Calculated properties

formula	space group	system	theory	result
Hf6InN	#148	neutral He at an interstitial site (He_{i}), 32-atom supercell	optB86b-vdW	density of states within about 0.4 eV of the Fermi level 0.775 states/eV per atom
RbNaSe	#129	(100)-oriented surface, 12.0 Å thick film	HSEsol	calculated smallest direct gap 2.522 eV